Al₆FeGe₂ (space group No. 189) | PBEsol | density of states within about 0.2 eV of the Fermi level: 0.288 states/eV per atom | shear modulus (Hill average): 52.44 GPa | Young's modulus (Hill average): 132.6 GPa | elastic constant C11: 179.6 GPa | elastic constant C12: 69.21 GPa | elastic constant C13: 49.91 GPa